Simulation summary

formula; symmetry; system; functional; result; experiment
Sr2MnVO6; P4/mmm; -; revPBE; "near-Fermi-level density of states (DOS, window half-width ≈ 0.2 eV) 0.209 states/eV per atom; spin polarisation in the vicinity of the Fermi level -27.08 %; largest atomic spin magnetic moment 2.489 Bohr magnetons"; -
MgScGaO4; R3m; -1.6% biaxial strain in the (0001) plane; mBJ; calculated direct gap Eg,dir 5.534 eV; -
GeS2; -; sheet, -0.8% biaxial strain in its plane; PBE; "E(ε) − E(0) 1.665 meV atom⁻¹; average in-plane stress (tensile positive) -0.604 N/m"; -
trigonal Se; P3221; -; PBEsol; "crystallographic density Dx 5.472 g/cm3; average nearest-neighbor distance 2.442 angstrom; lattice constant a 4.025 angstrom; lattice parameter c 5.125 angstrom; average distance from the Se site to its 2 nearest neighbors 2.442 angstrom"; density 4.79 g/cm³ (hexagonal (metallic)), a = 4.35, c = 4.96 Å (hexagonal (gray, γ), 291 K)